Computed values

When p-type carriers in CdSe₂Zn (space group P3m1, trigonal) is calculated with r2SCAN with spin–orbit coupling, the S (300 K, doping 1e+18 cm⁻³) is 427 uV/K, the S (300 K, doping 1e+19 cm⁻³) is 241 uV/K, the S (300 K, doping 1e+20 cm⁻³) is 117 uV/K and the S (300 K, doping 1e+21 cm⁻³) is 45 uV/K. We ran r2SCAN on HfMg₆O₈ (space group Fm3̄m, cubic) and found that its calculated SOC-corrected minimum direct gap is 5.29 eV. We ran r2SCAN on Ca₃H₂Pb (space group Cmcm, orthorhombic) (at 600 K) and found that its lattice thermal conductivity along the a axis is 1.0 W/m-K, its lattice thermal conductivity along the b axis is 0.88 W/m-K and its κph ∥ c is 1.5 W/m-K. We ran r2SCAN on F₉GaSc₂ (space group P3̄m1, trigonal) and found that its wavenumber ν̃ of the most intense IR line is 534 cm-1, its infrared intensity IIR of the strongest IR-active phonon is 1452 km/mol, its total IR intensity is 5355 km/mol and its highest polar LO phonon frequency is 686 cm-1. We ran r2SCAN+U and HSE06 on CrGa₂MoO₆ (space group C2/c, monoclinic) and found that its wavenumber ν̃ of the most intense IR line is 461 cm-1, its infrared intensity IIR of the strongest IR-active phonon is 1341 km/mol, its total IR intensity is 6671 km/mol and its highest polar LO phonon frequency is 779 cm-1. We ran r2SCAN with spin–orbit coupling on AgCuHgS₄Sn (space group I4̄, tetragonal) (remark: The undoped crystal's own electrons and holes change the coefficient by 10 μV/K or more up to 10¹⁹ per cm³ at 300 K, up to 10²⁰ at 600 K and up to 10²⁰ at 900 K, and the second set's often at heavier doping and lower temperature too. Those values, of which some even have their sign reversed, hang on the gap, and on giving electrons and holes the same relaxation time. r2SCAN usually makes a gap too narrow. HSE06 gives these bands a gap of 0.72 eV) and found that its S_undoped(300 K) is -73 uV/K, its S_undoped(600 K) is -60 uV/K and its S_undoped(900 K) is -53 uV/K. When In₂Te₆Zn₃ (space group R3, rhombohedral) is calculated with r2SCAN+rVV10, the average self-force constant of Zn is 80 N/m, the average self-force constant of In is 118 N/m and the average self-force constant of Te is 108 N/m. We ran PBEsol with spin–orbit coupling on AuCaMg₂ (space group Cmcm, orthorhombic) and found that its resistivity ρ at 300 K is 16.0 μΩ cm. We ran r2SCAN on GaPSeS3 (space group P1) (at 600 K) and found that its cutoff frequency for 50% of the phonon heat transport is 43 cm-1 and its cutoff frequency for 90% of the phonon heat transport is 89 cm-1. We ran r2SCAN+U on CaF₅Ti (space group C2/c, monoclinic) (at 300 K) and found that its a-axis κph within one 100 nm crystallite is 2.6 W/m-K, its b-axis lattice thermal conductivity of a single 100 nm grain is 1.6 W/m-K and its intragranular κ_lat along the c axis (grain size 100 nm) is 2.1 W/m-K. We ran r2SCAN on strontium hydride chloride (SrHCl) (space group P4/nmm, tetragonal) (at 600 K) and found that its lattice thermal conductivity along the a axis is 2.1 W/m-K, its lattice thermal conductivity along the b axis is 2.1 W/m-K and its κph ∥ c is 1.4 W/m-K. We ran r2SCAN with spin–orbit coupling on n-type carriers in Be₄O₇Te (space group F4̄3m, cubic) and found that its S (900 K, doping 1e+18 cm⁻³) is -500 uV/K, its S (900 K, doping 1e+19 cm⁻³) is -304 uV/K and its S (900 K, doping 1e+20 cm⁻³) is -130 uV/K. When Cu(HSeO3)2·2H2O (space group P21/c) is calculated with r2SCAN+rVV10 (remark: without LO-TO splitting), the highest optical phonon frequency at Γ is 3567 cm-1. When CdCrF₆ (space group R3̄, rhombohedral) is calculated with r2SCAN+U, the enthalpy of formation is -2.60 eV per atom. When p-type carriers in BaMg₂O₈P₂ (space group R3̄, rhombohedral) is calculated with HSE06 with spin–orbit coupling, the S (600 K, doping 1e+18 cm⁻³) is 800 uV/K, the S (600 K, doping 1e+19 cm⁻³) is 602 uV/K, the S (600 K, doping 1e+20 cm⁻³) is 404 uV/K and the S (600 K, doping 1e+21 cm⁻³) is 212 uV/K. When barium orthotellurate (Ba₃TeO₆) (space group P2₁/c, monoclinic) is calculated with r2SCAN, the Fröhlich coupling constant α for electrons is 2.92, the electron polaron binding energy is 146 meV, the conduction-band polaron mass is 1.2 m_0 and the mean longitudinal optical phonon energy is 48 meV. When CaVSi4O11 (space group Pna21) is calculated with r2SCAN+U, the calculated minimum direct energy gap is 3.12 eV. When As₂InO₈Y (space group I4̄m2, tetragonal) is calculated with r2SCAN, the Fröhlich coupling constant α for electrons is 1.74, the electron polaron binding energy is 107 meV, the conduction-band polaron mass is 0.51 m_0, the hole–LO-phonon Fröhlich coupling αh is 5.16, the hole polaron binding energy is 335 meV and the polaron-renormalized hole effective mass is 16 m_0. We ran r2SCAN on GdPtSb (space group F4̄3m, cubic) (remark: may be too low, without LO-TO splitting) and found that its ω_max is 171 cm-1. We ran r2SCAN+rVV10 on As₄CdIn₄S (space group R3m, rhombohedral) (at 600 K) and found that its lattice thermal conductivity along the a axis is 6.0 W/m-K, its lattice thermal conductivity along the b axis is 6.0 W/m-K and its κph ∥ c is 5.0 W/m-K. We ran r2SCAN+rVV10 on Br₂ClOTa (space group C2/m, monoclinic) (at 300 K) and found that its median phonon mean free path for heat conduction is 8.3 nm, its median group velocity of heat-carrying phonons is 4.0 km s⁻¹ and its median phonon lifetime (heat-carrying modes) is 3.2 ps. When Fe₂RbS₃ (space group Cmcm, orthorhombic) is calculated with r2SCAN, the enthalpy of formation is -0.93 eV per atom. We ran r2SCAN on GdO₄Ru (space group P1̄, triclinic) (at 300 K) and found that its lattice thermal conductivity along the a axis is 4.2 W/m-K, its lattice thermal conductivity along the b axis is 4.7 W/m-K and its κph ∥ c is 2.2 W/m-K. We ran r2SCAN with spin–orbit coupling on n-type carriers in PtSiTi (space group F4̄3m, cubic) (remark: The undoped crystal's own electrons and holes change the coefficient by 10 μV/K or more up to 10¹⁸ per cm³ at 900 K, and the second set's often at heavier doping and lower temperature too. Those values hang on the gap, and on giving electrons and holes the same relaxation time. HSE06 gives these bands a gap of 1.55 eV) and found that its peak thermoelectric power factor per relaxation time at 300 K is 10 ×10¹⁰ W/(m K² s), its peak thermoelectric power factor per relaxation time at 600 K is 27 ×10¹⁰ W/(m K² s) and its peak thermoelectric power factor per relaxation time at 900 K is 50 ×10¹⁰ W/(m K² s).